Simulation summary

Nb5CeK2O15 in P4/mbm, tetragonal was studied in r2SCAN+U shifted to the HSE06 gap, where its refractive index at long wavelengths equals 2.18, its electronic permittivity equals 4.74, its refractive index at 589 nm equals 2.26, its birefringence at long wavelengths equals 0.020, its birefringence at 589 nm equals 0.014 and its onset of direct absorption at 1 per μm equals 2.73 eV.
Cu4GeP8 in I4_1/a, tetragonal was studied in r2SCAN shifted to the HSE06 gap, where its refractive index at long wavelengths equals 3.65, its electronic permittivity equals 13.3, its refractive index at 589 nm equals 4.52, its birefringence at long wavelengths equals 0.136, its birefringence at 589 nm equals 0.142 and its onset of direct absorption at 1 per μm equals 2.14 eV.
PuAgRbBr6 in P-31c, trigonal was studied in r2SCAN+rVV10 shifted to the HSE06 gap, where its refractive index at long wavelengths equals 1.92, its electronic permittivity equals 3.70, its refractive index at 589 nm equals 1.79, its birefringence at long wavelengths equals 0.145, its birefringence at 589 nm equals 0.127 and its onset of direct absorption at 1 per μm equals 1.46 eV.
Within r2SCAN+U shifted to the HSE06 gap, Sr2Fe2P3O12F2 in P-1, triclinic is found to have a refractive index at long wavelengths of 2.75, an electronic permittivity of 7.55, a refractive index at 589 nm of 1.43, a birefringence at long wavelengths of 1.406, a birefringence at 589 nm of 0.639 and an onset of direct absorption at 1 per μm of 0.75 eV.
C32H26O2 in P-1 was studied in r2SCAN+rVV10 shifted to the HSE06 gap, where its refractive index at long wavelengths equals 2.01, its electronic permittivity equals 4.04, its refractive index at 589 nm equals 2.56, its birefringence at long wavelengths equals 0.693, its birefringence at 589 nm equals 1.804 and its onset of direct absorption at 1 per μm equals 2.21 eV.
IrSrLiF6 in P312, trigonal was studied in r2SCAN shifted to the HSE06 gap, where its refractive index at long wavelengths equals 1.53, its electronic permittivity equals 2.34, its refractive index at 589 nm equals 1.54, its birefringence at long wavelengths equals 0.005, its birefringence at 589 nm equals 0.005 and its Abbe number equals 74.
Within r2SCAN shifted to the HSE06 gap, Bi2BaF8 in C2/m, monoclinic is found to have a refractive index at long wavelengths of 1.74, an electronic permittivity of 3.02, a refractive index at 589 nm of 1.76, a birefringence at long wavelengths of 0.020, a birefringence at 589 nm of 0.018 and a Abbe number of 44.
PuKTe4 in P4/nbm, tetragonal was studied in r2SCAN+rVV10 shifted to the HSE06 gap, where its refractive index at long wavelengths equals 3.12, its electronic permittivity equals 9.74, its refractive index at 589 nm equals 3.63, its birefringence at long wavelengths equals 0.991, its birefringence at 589 nm equals 1.513 and its onset of direct absorption at 1 per μm equals 1.24 eV.
Within r2SCAN+rVV10 shifted to the HSE06 gap, MnRbPS4 in I4/mcm, tetragonal is found to have a refractive index at long wavelengths of 1.92, an electronic permittivity of 3.67, a refractive index at 589 nm of 1.98, a birefringence at long wavelengths of 0.193, a birefringence at 589 nm of 0.225 and an onset of direct absorption at 1 per μm of 2.60 eV.
C3H5CuIN3S in P2_1/c, monoclinic was studied in r2SCAN+rVV10 shifted to the HSE06 gap, where its refractive index at long wavelengths equals 1.90, its electronic permittivity equals 3.61, its refractive index at 589 nm equals 1.96, its birefringence at long wavelengths equals 0.233, its birefringence at 589 nm equals 0.278 and its Abbe number equals 19.
RbCu2MnCl8 in P-1 was studied in r2SCAN+U+rVV10 shifted to the HSE06 gap, where its refractive index at long wavelengths equals 1.98, its electronic permittivity equals 3.91, its refractive index at 589 nm equals 2.15, its birefringence at long wavelengths equals 0.256, its birefringence at 589 nm equals 0.503 and its onset of direct absorption at 1 per μm equals 1.75 eV.
Within r2SCAN+rVV10 shifted to the HSE06 gap, ZnKPS4 in P2_1/m, monoclinic is found to have a refractive index at long wavelengths of 2.08, an electronic permittivity of 4.33, a refractive index at 589 nm of 2.15, a birefringence at long wavelengths of 0.164, a birefringence at 589 nm of 0.180 and a Abbe number of 22.
TcCeBa2O6 in Fm-3m, cubic was studied in r2SCAN shifted to the HSE06 gap, where its refractive index at long wavelengths equals 2.28, its electronic permittivity equals 5.19, its refractive index at 589 nm equals 2.43, its onset of direct absorption at 1 per μm equals 2.71 eV, its calculated onset above band gap equals 0.36 eV and its onset of direct absorption at 10 per μm equals 3.07 eV.
Ti2Pu2O7 in C2/m, monoclinic was studied in r2SCAN shifted to the HSE06 gap, where its refractive index at long wavelengths equals 2.02, its electronic permittivity equals 4.07, its refractive index at 589 nm equals 2.09, its birefringence at long wavelengths equals 0.043, its birefringence at 589 nm equals 0.051 and its Abbe number equals 17.
TlSbSeS in P-1 was studied in r2SCAN+rVV10 shifted to the HSE06 gap, where its refractive index at long wavelengths equals 3.27, its electronic permittivity equals 10.7, its refractive index at 589 nm equals 4.06, its birefringence at long wavelengths equals 0.687, its birefringence at 589 nm equals 1.305 and its onset of direct absorption at 1 per μm equals 1.65 eV.
Hf2LiN3 in Cmcm, orthorhombic was studied in r2SCAN shifted to the HSE06 gap, where its refractive index at long wavelengths equals 2.53, its electronic permittivity equals 6.41, its refractive index at 589 nm equals 2.63, its birefringence at long wavelengths equals 0.096, its birefringence at 589 nm equals 0.347 and its onset of direct absorption at 1 per μm equals 1.58 eV.
Within r2SCAN shifted to the HSE06 gap, HgMg3Rb2F12 in R-3m, rhombohedral is found to have a refractive index at long wavelengths of 1.79, an electronic permittivity of 3.22, a refractive index at 589 nm of 2.37, a birefringence at long wavelengths of 0.051, a birefringence at 589 nm of 0.199 and an onset of direct absorption at 1 per μm of 1.69 eV.
Within r2SCAN shifted to the HSE06 gap, RbCuAl(PO4)2 in P21/c is found to have a refractive index at long wavelengths of 1.61, an electronic permittivity of 2.60, a refractive index at 589 nm of 1.63, a birefringence at long wavelengths of 0.033, a birefringence at 589 nm of 0.038 and a Abbe number of 50.
Within r2SCAN+rVV10 shifted to the HSE06 gap, SnMnK2Te4 in I-42m, tetragonal is found to have a refractive index at long wavelengths of 2.65, an electronic permittivity of 7.02, a refractive index at 589 nm of 3.26, a birefringence at long wavelengths of 0.349, a birefringence at 589 nm of 0.743 and an onset of direct absorption at 1 per μm of 2.00 eV.
Within r2SCAN+rVV10 shifted to the HSE06 gap, ZnK2Rb2Sb2 in R-3m, rhombohedral is found to have a refractive index at long wavelengths of 2.34, an electronic permittivity of 5.47, a refractive index at 589 nm of 2.92, a birefringence at long wavelengths of 0.547, a birefringence at 589 nm of 1.032 and an onset of direct absorption at 1 per μm of 2.16 eV.
bismuth oxysulfide in I4/mmm, tetragonal was studied in r2SCAN shifted to the HSE06 gap, where its refractive index at long wavelengths equals 3.01, its electronic permittivity equals 9.08, its refractive index at 589 nm equals 3.39, its birefringence at long wavelengths equals 0.248, its birefringence at 589 nm equals 0.430 and its onset of direct absorption at 1 per μm equals 2.49 eV.
Sr2YMoO6 in C2/m was studied in r2SCAN+U shifted to the HSE06 gap, where its refractive index at long wavelengths equals 2.14, its electronic permittivity equals 4.56, its refractive index at 589 nm equals 2.22, its birefringence at long wavelengths equals 0.076, its birefringence at 589 nm equals 0.078 and its onset of direct absorption at 1 per μm equals 3.24 eV.
Within r2SCAN+U shifted to the HSE06 gap, Ti2MgO4 in P1, triclinic is found to have a refractive index at long wavelengths of 2.15, an electronic permittivity of 4.62, a refractive index at 589 nm of 2.49, a birefringence at long wavelengths of 0.052, a birefringence at 589 nm of 0.131 and an onset of direct absorption at 1 per μm of 1.73 eV.
RbGe2SiP3 in Pmc2_1, orthorhombic was studied in r2SCAN+rVV10 shifted to the HSE06 gap, where its refractive index at long wavelengths equals 2.80, its electronic permittivity equals 7.86, its refractive index at 589 nm equals 3.16, its birefringence at long wavelengths equals 0.286, its birefringence at 589 nm equals 0.404 and its onset of direct absorption at 1 per μm equals 2.20 eV.